Relaxed structures from a DFT study of vanadium (V, which isn't a vacancy) on B's site in BAs (F-43m)

They can include metastable forms and reference structures, such as a clean host or a free molecule. Learned potentials proposed many of the starting structures, and made any amorphous part.

A periodic cell (As108B107V, charge -1, net moment 3 μB), relaxed in HSE06:
216
Lattice="0 14.3535 0 -14.3535 0 0 0 0 14.3535" pbc="T T T"
B -7.174 2.391 0.001
B -2.426 2.41 0
B -9.546 4.807 0.002
B -0.021 4.803 0.021
B -11.963 7.179 0.001
B -7.172 7.182 0.001
B -2.398 7.182 0.003
B -4.79 9.564 0.008
B -0.002 9.572 0.002
B -11.944 11.927 0
B -7.171 11.956 0.003
B -2.389 11.964 0.037
B -9.55 14.332 0.021
B -4.782 14.352 0.002
B -11.905 2.448 0.079
As -8.364 1.194 1.206
As -3.584 1.185 1.207
As -10.725 3.628 1.21
As -5.979 3.588 1.198
As -1.201 3.577 1.201
As -13.16 5.99 1.206
As -8.36 5.993 1.198
As -3.591 5.981 1.198
As -10.765 8.375 1.198
As -5.981 8.372 1.197
As -1.199 8.377 1.199
As -13.169 10.769 1.207
As -8.372 10.763 1.198
As -3.591 10.763 1.192
As -10.777 13.153 1.201
As -5.976 13.155 1.199
As -1.152 13.202 1.152
As -13.119 1.235 1.301
B -11.944 0 2.426
B -9.56 2.392 2.401
B -4.785 2.386 2.392
B 0 2.41 2.426
B -11.962 4.793 2.401
B -7.174 4.786 2.393
B -2.392 4.782 2.392
B -9.568 7.179 2.393
B -4.785 7.178 2.394
B -0.003 7.182 2.398
B -11.968 9.569 2.392
B -7.176 9.569 2.394
B -2.395 9.572 2.395
B -9.571 11.961 2.392
B -4.782 11.958 2.395
B -0.037 11.964 2.389
B -7.171 14.35 2.398
B -2.389 14.316 2.389
As -10.751 1.191 3.605
As -5.978 1.193 3.593
As -1.207 1.185 3.584
As -13.162 3.602 3.605
As -8.367 3.59 3.592
As -3.588 3.584 3.588
As -10.764 5.986 3.592
As -5.979 5.981 3.589
As -1.198 5.981 3.591
As -13.16 8.375 3.593
As -8.373 8.375 3.589
As -3.588 8.374 3.588
As -10.77 10.765 3.588
As -5.979 10.766 3.588
As -1.192 10.763 3.591
As -13.169 13.147 3.584
As -8.372 13.156 3.591
As -3.591 13.161 3.591
B -9.557 0.002 4.796
B -11.96 2.394 4.787
B -7.174 2.391 4.786
B -2.392 2.386 4.785
B -14.351 4.796 4.796
B -9.568 4.786 4.785
B -4.784 4.783 4.784
B -11.962 7.18 4.786
B -7.176 7.177 4.785
B -2.394 7.178 4.785
B -9.57 9.57 4.784
B -4.785 9.569 4.785
B -0.008 9.564 4.79
B -11.968 11.961 4.785
B -7.176 11.959 4.785
B -2.395 11.958 4.782
B -4.79 14.345 4.79
B -0.002 14.352 4.782
As -13.159 1.194 5.977
As -8.366 1.195 5.984
As -3.593 1.193 5.978
As -10.764 3.589 5.979
As -5.98 3.588 5.98
As -1.198 3.588 5.979
As -13.159 5.988 5.984
As -8.372 5.981 5.981
As -3.589 5.981 5.979
As -10.765 8.374 5.98
As -5.98 8.373 5.98
As -1.197 8.372 5.981
As -13.16 10.76 5.978
As -8.373 10.764 5.979
As -3.588 10.766 5.979
As -10.765 13.156 5.979
As -5.981 13.157 5.981
As -1.199 13.155 5.976
B -11.963 -0.001 7.174
B -7.172 -0.001 7.172
B -9.566 2.394 7.173
B -4.786 2.391 7.174
B -0.001 2.391 7.174
B -11.96 4.788 7.173
B -7.176 4.785 7.176
B -2.393 4.786 7.174
B -9.569 7.177 7.176
B -4.785 7.177 7.176
B -0.001 7.182 7.172
B -11.962 9.567 7.174
B -7.176 9.569 7.176
B -2.394 9.569 7.176
B -9.568 11.96 7.174
B -4.785 11.959 7.176
B -0.003 11.956 7.171
B -2.398 14.35 7.171
As -10.758 1.194 8.365
As -5.984 1.195 8.366
As -1.206 1.194 8.364
As -13.16 3.595 8.365
As -8.373 3.588 8.373
As -3.592 3.59 8.367
As -10.765 5.981 8.373
As -5.981 5.981 8.372
As -1.198 5.993 8.36
As -13.159 8.369 8.366
As -8.372 8.373 8.372
As -3.589 8.375 8.373
As -10.764 10.761 8.367
As -5.979 10.764 8.373
As -1.198 10.763 8.372
As -13.16 13.148 8.364
As -8.36 13.156 8.36
As -3.591 13.156 8.372
B -0.002 4.807 9.546
B -9.546 14.351 9.546
B -4.796 0.002 9.557
B -11.953 2.401 9.556
B -7.173 2.394 9.566
B -2.401 2.392 9.56
B -9.569 4.784 9.569
B -4.785 4.786 9.568
B -11.96 7.18 9.566
B -7.176 7.177 9.569
B -2.393 7.179 9.568
B -14.351 9.558 9.557
B -9.568 9.569 9.568
B -4.784 9.57 9.57
B -11.962 11.952 9.56
B -7.174 11.96 9.568
B -2.392 11.961 9.571
B -0.021 14.332 9.55
As -13.169 1.184 10.696
As -1.21 3.628 10.725
As -10.725 13.143 10.725
As -8.365 1.194 10.758
As -3.605 1.191 10.751
As -10.766 3.587 10.766
As -5.979 3.589 10.764
As -13.16 5.989 10.758
As -8.373 5.981 10.765
As -3.592 5.986 10.764
As -10.764 8.374 10.764
As -5.98 8.374 10.765
As -1.198 8.375 10.765
As -13.162 10.749 10.751
As -8.367 10.761 10.764
As -3.588 10.765 10.77
As -5.979 13.156 10.765
As -1.201 13.153 10.777
B -2.426 0 11.944
B -0.079 2.448 11.905
B 0 11.927 11.944
B -11.905 14.275 11.905
B -7.174 -0.001 11.963
B -9.556 2.401 11.953
B -4.787 2.394 11.96
B -11.953 4.797 11.953
B -7.173 4.788 11.96
B -2.401 4.793 11.962
B -9.566 7.18 11.96
B -4.786 7.18 11.962
B -0.001 7.179 11.963
B -11.96 9.567 11.96
B -7.174 9.567 11.962
B -2.392 9.569 11.968
B -9.56 11.952 11.962
B -4.785 11.961 11.968
As -1.301 1.235 13.118
As -13.118 13.052 13.118
As -10.696 1.184 13.169
As -5.977 1.194 13.159
As -8.365 3.595 13.16
As -3.605 3.602 13.162
As -13.169 3.658 13.169
As -10.758 5.989 13.16
As -5.984 5.988 13.159
As -1.206 5.99 13.16
As -13.159 8.376 13.159
As -8.366 8.369 13.159
As -3.593 8.375 13.16
As -10.751 10.749 13.162
As -5.978 10.76 13.16
As -1.207 10.769 13.169
As -8.364 13.148 13.16
As -3.584 13.147 13.169
V -13.281 1.072 13.281
B -4.796 4.796 14.351
B -9.557 9.558 14.351

A periodic cell (As108B107V, net moment 2 μB), relaxed in HSE06:
216
Lattice="0 14.3535 0 -14.3535 0 0 0 0 14.3535" pbc="T T T"
B -9.564 0 0
B -4.79 0 0
V 0 0 0
B -11.91 2.443 0.002
B -7.177 2.394 0
B -9.548 4.806 0
B -4.806 4.806 0
B 0 4.79 0
B -11.959 7.177 0
B -7.177 7.177 0
B -2.395 7.177 0
B -9.548 9.547 0
B -4.806 9.548 0
B 0 9.564 0
B -2.444 11.91 0.002
B -7.177 11.959 0
As -8.37 1.197 1.198
As -3.597 1.196 1.197
As -10.73 3.624 1.196
As -5.984 3.592 1.197
As -1.197 3.596 1.197
As -13.156 5.983 1.198
As -8.364 5.99 1.197
As -3.593 5.984 1.197
As -10.761 8.369 1.197
As -5.99 8.364 1.197
As -1.198 8.37 1.198
As -3.624 10.73 1.196
As -13.157 10.757 1.196
As -8.369 10.761 1.197
As -10.757 13.157 1.196
As -5.983 13.156 1.198
As -13.006 1.347 1.348
As -1.347 13.006 1.347
B -11.91 0.002 2.444
B -7.177 0 2.395
B -14.352 2.443 2.444
B -9.561 2.396 2.396
B -4.788 2.393 2.393
B -11.957 4.793 2.396
B -7.176 4.787 2.395
B -2.393 4.788 2.393
B -9.566 7.177 2.395
B -4.787 7.176 2.395
B 0 7.177 2.395
B -11.96 9.565 2.393
B -7.177 9.566 2.395
B -2.396 9.561 2.396
B -0.002 11.91 2.443
B -9.565 11.96 2.393
B -4.793 11.957 2.396
B -2.444 14.352 2.444
As -10.73 1.196 3.624
As -5.984 1.197 3.593
As -1.197 1.196 3.597
As -13.157 3.624 3.624
As -8.369 3.592 3.592
As -3.588 3.588 3.588
As -10.762 5.984 3.592
As -5.98 5.98 3.59
As -1.197 5.984 3.593
As -13.157 8.369 3.593
As -8.373 8.373 3.59
As -3.592 8.369 3.592
As -1.196 10.73 3.624
As -10.765 10.765 3.588
As -5.985 10.761 3.592
As -13.157 13.157 3.597
As -8.369 13.156 3.593
As -3.624 13.157 3.624
B -9.548 0 4.806
B -4.806 0 4.806
B 0 0 4.79
B -11.957 2.396 4.793
B -7.176 2.394 4.787
B -2.393 2.393 4.788
B -9.568 4.786 4.786
B -4.784 4.784 4.784
B 0 4.806 4.806
B -11.959 7.177 4.787
B -7.177 7.177 4.785
B -2.395 7.176 4.787
B 0 9.548 4.806
B -9.569 9.569 4.784
B -4.786 9.568 4.786
B -11.96 11.96 4.788
B -7.177 11.959 4.787
B -2.396 11.957 4.793
As -13.156 1.197 5.983
As -8.364 1.197 5.99
As -3.593 1.197 5.984
As -10.762 3.592 5.985
As -5.98 3.59 5.98
As -1.197 3.592 5.984
As -13.156 5.99 5.99
As -8.372 5.981 5.981
As -3.59 5.98 5.98
As -10.763 8.373 5.98
As -5.981 8.372 5.981
As -1.197 8.364 5.99
As -13.157 10.761 5.984
As -8.373 10.763 5.98
As -3.592 10.761 5.985
As -10.761 13.156 5.984
As -5.99 13.156 5.99
As -1.198 13.156 5.983
B -11.959 0 7.177
B -7.177 0 7.177
B -2.395 0 7.177
B -9.566 2.394 7.177
B -4.787 2.394 7.176
B 0 2.394 7.177
B -11.959 4.787 7.177
B -7.177 4.785 7.177
B -2.395 4.787 7.176
B -9.568 7.177 7.177
B -4.785 7.177 7.177
B 0 7.177 7.177
B -11.959 9.566 7.176
B -7.177 9.568 7.177
B -2.395 9.566 7.177
B -9.566 11.959 7.176
B -4.787 11.959 7.177
B 0 11.959 7.177
As -10.761 1.197 8.369
As -5.99 1.197 8.364
As -1.198 1.197 8.37
As -13.157 3.592 8.369
As -8.373 3.59 8.373
As -3.592 3.592 8.369
As -10.763 5.98 8.373
As -5.981 5.981 8.372
As -1.197 5.99 8.364
As -13.156 8.363 8.364
As -8.372 8.372 8.372
As -3.59 8.373 8.373
As -10.762 10.761 8.369
As -5.98 10.763 8.373
As -1.197 10.761 8.369
As -13.156 13.156 8.37
As -8.364 13.156 8.364
As -3.593 13.156 8.369
B -9.548 0 9.548
B -4.806 0 9.548
B 0 4.806 9.548
B 0 9.547 9.548
B 0 0 9.564
B -11.96 2.393 9.565
B -7.177 2.394 9.566
B -2.396 2.396 9.561
B -9.569 4.784 9.569
B -4.786 4.786 9.568
B -11.959 7.176 9.566
B -7.177 7.177 9.568
B -2.395 7.177 9.566
B -9.568 9.567 9.568
B -4.784 9.569 9.569
B -11.957 11.957 9.561
B -7.176 11.959 9.566
B -2.393 11.96 9.565
As -3.624 1.196 10.73
As -1.196 3.624 10.73
As -13.157 10.73 10.73
As -10.73 13.157 10.73
As -13.157 1.196 10.757
As -8.369 1.197 10.761
As -10.765 3.588 10.765
As -5.985 3.592 10.761
As -13.157 5.984 10.761
As -8.373 5.98 10.763
As -3.592 5.984 10.762
As -10.762 8.369 10.761
As -5.98 8.373 10.763
As -1.197 8.369 10.761
As -8.369 10.761 10.761
As -3.588 10.765 10.765
As -5.984 13.156 10.761
As -1.197 13.157 10.757
B -2.444 0.002 11.91
B -0.002 2.443 11.91
B -14.352 11.91 11.91
B -11.91 14.352 11.91
B -7.177 0 11.959
B -9.565 2.393 11.96
B -4.793 2.396 11.957
B -11.96 4.788 11.96
B -7.177 4.787 11.959
B -2.396 4.793 11.957
B -9.566 7.176 11.959
B -4.787 7.177 11.959
B 0 7.177 11.959
B -11.957 9.561 11.957
B -7.176 9.566 11.959
B -2.393 9.565 11.96
B -9.561 11.957 11.957
B -4.788 11.96 11.96
As -1.348 1.347 13.006
As -13.006 13.006 13.006
As -10.757 1.196 13.157
As -5.983 1.197 13.156
As -13.157 3.596 13.157
As -8.369 3.592 13.157
As -3.624 3.624 13.157
As -10.761 5.984 13.157
As -5.99 5.99 13.156
As -1.198 5.983 13.156
As -13.156 8.37 13.156
As -8.364 8.364 13.156
As -3.593 8.369 13.157
As -10.73 10.73 13.157
As -5.984 10.761 13.157
As -1.197 10.757 13.157
As -8.37 13.156 13.156
As -3.597 13.157 13.157
B -2.444 2.443 14.352
B -11.91 11.91 14.352

A periodic cell (As108B107V, net moment 2 μB), relaxed in HSE06:
216
Lattice="0 14.3535 0 -14.3535 0 0 0 0 14.3535" pbc="T T T"
B -4.785 -0.001 0.001
B -7.175 2.392 0.001
B -2.425 2.412 0
B -9.554 4.799 0
B -0.023 4.806 0.022
B -11.962 7.179 0.001
B -7.172 7.181 -0.001
B -2.398 7.182 0.002
B -4.787 9.567 0
B -0.001 9.569 0
B -11.941 11.929 -0.001
B -7.171 11.955 0.002
B -2.39 11.964 -0.001
B -9.548 14.331 0.022
B -11.917 2.436 0.058
As -8.363 1.195 1.206
As -3.596 1.198 1.203
As -10.737 3.616 1.214
As -5.981 3.591 1.197
As -1.201 3.581 1.201
As -13.159 5.991 1.206
As -8.364 5.99 1.198
As -3.591 5.982 1.197
As -10.763 8.373 1.197
As -5.979 8.375 1.197
As -1.197 8.375 1.197
As -13.156 10.759 1.202
As -8.372 10.763 1.197
As -3.589 10.765 1.193
As -10.773 13.153 1.201
As -5.979 13.157 1.197
As -1.205 13.152 1.203
As -13.161 1.193 1.3
B -11.941 0 2.425
B -2.39 0.001 2.39
B -9.561 2.39 2.402
B -4.79 2.392 2.396
B 0 2.413 2.425
B -11.964 4.793 2.402
B -7.175 4.787 2.393
B -2.393 4.785 2.393
B -9.567 7.179 2.393
B -4.784 7.18 2.392
B -0.003 7.182 2.398
B -11.962 9.565 2.395
B -7.174 9.57 2.392
B -2.391 9.574 2.39
B -9.569 11.961 2.393
B -4.78 11.963 2.39
B 0 11.965 2.388
B -7.171 14.351 2.398
As -10.751 1.194 3.605
As -5.981 1.197 3.593
As -1.203 1.198 3.595
As -13.16 3.603 3.605
As -8.368 3.591 3.593
As -3.59 3.588 3.589
As -10.763 5.986 3.592
As -5.979 5.983 3.589
As -1.197 5.982 3.59
As -13.157 8.374 3.593
As -8.371 8.375 3.589
As -3.587 8.376 3.587
As -10.766 10.764 3.589
As -5.978 10.766 3.587
As -1.194 10.766 3.588
As -13.156 13.151 3.594
As -8.372 13.157 3.59
As -3.589 13.16 3.589
B -9.558 0.002 4.794
B -4.787 0 4.786
B -0.001 0 4.784
B -11.959 2.395 4.788
B -7.175 2.393 4.787
B -2.396 2.392 4.789
B -9.568 4.786 4.785
B -4.784 4.786 4.784
B 0.001 4.796 4.795
B -11.961 7.179 4.787
B -7.176 7.178 4.784
B -2.393 7.18 4.783
B -9.568 9.57 4.784
B -4.783 9.571 4.782
B 0 9.568 4.786
B -11.962 11.958 4.789
B -7.174 11.961 4.783
B -2.391 11.963 4.78
As -13.158 1.196 5.979
As -8.366 1.196 5.983
As -3.593 1.197 5.98
As -10.763 3.59 5.981
As -5.98 3.59 5.98
As -1.198 3.591 5.981
As -13.158 5.987 5.983
As -8.371 5.982 5.98
As -3.589 5.983 5.979
As -10.763 8.374 5.98
As -5.979 8.374 5.979
As -1.197 8.375 5.979
As -13.157 10.761 5.98
As -8.371 10.765 5.978
As -3.587 10.766 5.977
As -10.763 13.156 5.981
As -5.979 13.157 5.979
As -1.197 13.157 5.978
B -11.962 -0.001 7.174
B -7.172 0.001 7.172
B -9.565 2.395 7.173
B -4.787 2.393 7.174
B -0.001 2.392 7.174
B -11.959 4.789 7.173
B -7.176 4.786 7.176
B -2.393 4.787 7.175
B -9.568 7.178 7.176
B -4.784 7.178 7.175
B 0.001 7.181 7.172
B -11.961 9.566 7.174
B -7.175 9.57 7.175
B -2.393 9.57 7.174
B -9.567 11.96 7.174
B -4.784 11.961 7.174
B -0.003 11.955 7.171
B -2.398 14.351 7.171
As -10.758 1.194 8.364
As -5.984 1.196 8.366
As -1.206 1.195 8.363
As -13.159 3.596 8.364
As -8.372 3.589 8.372
As -3.593 3.591 8.368
As -10.764 5.982 8.372
As -5.981 5.982 8.371
As -1.198 5.99 8.364
As -13.158 8.37 8.366
As -8.371 8.373 8.371
As -3.589 8.375 8.371
As -10.763 10.761 8.368
As -5.979 10.765 8.37
As -1.197 10.763 8.371
As -13.159 13.148 8.363
As -8.364 13.155 8.363
As -3.591 13.157 8.371
B -0.023 14.331 9.548
B -9.554 0 9.554
B -4.795 0.002 9.558
B -11.949 2.405 9.552
B -7.173 2.395 9.564
B -2.402 2.39 9.561
B -9.568 4.786 9.567
B -4.785 4.786 9.567
B 0 4.798 9.555
B -11.959 7.18 9.564
B -7.176 7.178 9.567
B -2.393 7.179 9.567
B -14.352 9.559 9.558
B -9.568 9.568 9.567
B -4.784 9.569 9.567
B -11.964 11.952 9.561
B -7.175 11.96 9.566
B -2.393 11.961 9.569
As -13.167 1.186 10.684
As -1.215 3.615 10.738
As -10.737 13.139 10.736
As -8.364 1.194 10.757
As -3.606 1.194 10.751
As -10.764 3.59 10.764
As -5.981 3.59 10.763
As -13.159 5.99 10.758
As -8.372 5.982 10.764
As -3.593 5.986 10.762
As -10.763 8.373 10.763
As -5.98 8.373 10.763
As -1.198 8.373 10.762
As -13.16 10.748 10.751
As -8.368 10.761 10.762
As -3.59 10.764 10.765
As -5.981 13.156 10.762
As -1.201 13.153 10.772
B -2.425 0 11.941
B -9.552 2.405 11.948
B -0.057 2.435 11.918
B -11.949 4.802 11.949
B 0 11.929 11.94
B -11.916 14.295 11.917
B -7.174 -0.001 11.962
B -4.788 2.395 11.959
B -7.173 4.789 11.959
B -2.402 4.792 11.964
B -9.565 7.18 11.959
B -4.787 7.179 11.961
B -0.001 7.179 11.962
B -11.959 9.566 11.959
B -7.175 9.566 11.96
B -2.396 9.565 11.961
B -9.561 11.952 11.963
B -4.79 11.958 11.961
As -10.685 1.187 13.167
As -5.979 1.196 13.157
As -1.302 1.19 13.164
As -8.364 3.596 13.159
As -3.606 3.602 13.16
As -13.167 3.669 13.167
As -10.758 5.99 13.159
As -5.984 5.987 13.157
As -1.206 5.991 13.158
As -13.158 8.375 13.157
As -8.366 8.37 13.157
As -3.593 8.373 13.157
As -10.751 10.748 13.159
As -5.981 10.761 13.157
As -1.203 10.759 13.156
As -13.16 13.053 13.159
As -8.363 13.148 13.158
As -3.596 13.151 13.156
V -13.259 1.096 13.258
B -4.795 4.796 14.352
B -9.558 9.559 14.352

A periodic cell (As108B107V, charge -1, net moment 3 μB), relaxed in HSE06:
216
Lattice="0 14.3535 0 -14.3535 0 0 0 0 14.3535" pbc="T T T"
B -9.571 0 -0.001
B -9.529 4.824 -0.001
B 0 4.783 -0.001
B -4.807 9.547 -0.001
B -2.448 11.906 0.001
V -14.201 0.152 0.151
As -8.372 1.196 1.195
As -3.59 1.19 1.19
As -10.709 3.644 1.186
As -5.982 3.589 1.194
As -1.199 3.585 1.19
As -13.158 5.982 1.195
As -8.354 6 1.196
As -3.593 5.981 1.195
As -10.764 8.371 1.194
As -5.988 8.365 1.195
As -1.199 8.37 1.194
As -3.624 10.73 1.189
As -13.164 10.764 1.19
As -8.373 10.761 1.195
As -10.769 13.155 1.19
As -5.983 13.154 1.194
As -1.318 13.036 1.263
As -12.863 1.491 1.491
B -9.56 2.396 2.396
B -4.785 2.388 2.387
B -11.958 4.794 2.396
B -7.174 4.787 2.392
B -2.391 4.784 2.388
B -9.567 7.18 2.392
B -4.787 7.175 2.392
B -0.002 7.177 2.392
B -11.966 9.569 2.387
B -7.178 9.567 2.391
B -2.399 9.561 2.392
B -0.023 11.924 2.417
B -9.57 11.962 2.388
B -4.792 11.955 2.392
B -2.43 14.33 2.417
B -7.177 14.352 2.392
B -0.006 2.47 2.469
B -11.884 14.347 2.469
As -10.709 1.187 3.644
As -5.982 1.195 3.589
As -1.199 1.19 3.584
As -13.167 3.644 3.644
As -8.368 3.591 3.59
As -3.587 3.584 3.584
As -10.763 5.986 3.59
As -5.979 5.979 3.589
As -1.197 5.984 3.592
As -13.159 8.371 3.589
As -8.374 8.375 3.589
As -3.592 8.369 3.589
As -1.197 10.738 3.61
As -10.769 10.767 3.584
As -5.985 10.762 3.589
As -13.164 13.155 3.584
As -8.37 13.156 3.592
As -3.615 13.157 3.61
B -9.529 0 4.824
B 0 0 4.783
B -11.958 2.396 4.793
B -7.174 2.393 4.787
B -2.391 2.389 4.783
B -9.569 4.785 4.784
B -4.783 4.782 4.782
B 0 4.824 4.824
B -11.961 7.18 4.787
B -7.178 7.176 4.783
B -2.396 7.176 4.784
B -9.571 9.571 4.782
B -4.787 9.567 4.783
B -0.005 9.552 4.799
B -11.965 11.962 4.783
B -7.178 11.958 4.784
B -2.398 11.956 4.786
B -4.802 14.349 4.799
As -13.158 1.196 5.981
As -8.354 1.196 5.999
As -3.593 1.195 5.98
As -10.763 3.591 5.986
As -5.979 3.589 5.979
As -1.197 3.592 5.983
As -13.157 6 5.999
As -8.373 5.98 5.98
As -3.59 5.979 5.978
As -10.765 8.375 5.979
As -5.982 8.371 5.979
As -1.198 8.365 5.986
As -13.159 10.761 5.98
As -8.375 10.764 5.978
As -3.592 10.761 5.98
As -10.761 13.156 5.983
As -5.989 13.156 5.986
As -1.198 13.155 5.977
B -7.172 -0.001 7.181
B -9.567 2.393 7.18
B -4.787 2.392 7.175
B -0.002 2.392 7.176
B -11.961 4.787 7.18
B -7.178 4.784 7.176
B -2.396 4.785 7.176
B -9.57 7.176 7.176
B -4.786 7.175 7.175
B -0.002 7.182 7.181
B -11.962 9.567 7.175
B -7.179 9.567 7.175
B -2.396 9.565 7.174
B -9.569 11.958 7.176
B -4.788 11.958 7.174
B -0.002 11.958 7.173
B -11.962 14.352 7.176
B -2.395 14.352 7.173
As -10.764 1.195 8.371
As -5.988 1.195 8.365
As -1.199 1.194 8.37
As -13.159 3.589 8.371
As -8.374 3.589 8.374
As -3.592 3.589 8.369
As -10.765 5.979 8.374
As -5.982 5.98 8.371
As -1.198 5.987 8.364
As -13.159 8.365 8.365
As -8.374 8.371 8.371
As -3.591 8.371 8.371
As -10.765 10.762 8.369
As -5.982 10.763 8.371
As -1.199 10.759 8.367
As -13.159 13.154 8.37
As -8.367 13.156 8.364
As -3.594 13.155 8.367
B -4.807 0 9.546
B -0.001 9.547 9.546
B -11.966 2.388 9.568
B -7.178 2.392 9.566
B -2.399 2.392 9.561
B -9.571 4.782 9.571
B -4.787 4.783 9.566
B -0.005 4.799 9.552
B -11.962 7.175 9.566
B -7.179 7.175 9.567
B -2.396 7.174 9.565
B -9.571 9.567 9.566
B -4.787 9.567 9.567
B -11.961 11.955 9.561
B -7.179 11.958 9.565
B -2.395 11.959 9.562
B -9.555 14.349 9.552
B -0.005 14.349 9.564
As -3.624 1.19 10.73
As -1.197 3.61 10.738
As -13.164 10.73 10.73
As -10.744 13.157 10.738
As -13.164 1.19 10.763
As -8.373 1.195 10.761
As -10.769 3.584 10.766
As -5.985 3.589 10.761
As -13.159 5.981 10.761
As -8.375 5.979 10.764
As -3.592 5.981 10.761
As -10.765 8.369 10.761
As -5.982 8.371 10.762
As -1.199 8.367 10.759
As -8.373 10.761 10.761
As -3.59 10.763 10.763
As -5.987 13.155 10.759
As -1.202 13.152 10.758
B -2.448 0.001 11.906
B -0.023 2.417 11.923
B 0.001 11.906 11.906
B -11.936 14.331 11.923
B -9.57 2.389 11.962
B -4.792 2.392 11.954
B -11.965 4.784 11.962
B -7.178 4.785 11.957
B -2.398 4.787 11.956
B -9.569 7.176 11.957
B -4.788 7.174 11.957
B -0.002 7.174 11.958
B -11.961 9.561 11.954
B -7.179 9.565 11.957
B -2.395 9.562 11.958
B -9.567 11.956 11.956
B -4.792 11.959 11.958
B -7.18 14.352 11.958
As -1.318 1.263 13.035
As -13.091 13.035 13.035
As -10.769 1.19 13.155
As -5.983 1.194 13.154
As -13.164 3.585 13.155
As -8.37 3.592 13.156
As -3.615 3.61 13.157
As -10.761 5.984 13.156
As -5.989 5.987 13.155
As -1.198 5.978 13.155
As -13.159 8.37 13.154
As -8.367 8.365 13.155
As -3.594 8.367 13.154
As -10.744 10.738 13.156
As -5.987 10.759 13.154
As -1.202 10.759 13.151
As -8.376 13.155 13.155
As -3.595 13.152 13.151
B -2.43 2.417 14.33
B -11.884 2.47 14.347
B -4.802 4.799 14.349
B -9.555 9.552 14.349
B -0.005 9.565 14.349
B -11.936 11.923 14.33
B -4.789 14.349 14.349
B -7.177 2.392 14.351
B -11.962 7.177 14.351
B -7.172 7.182 14.352
B -2.395 7.174 14.351
B -7.18 11.958 14.351
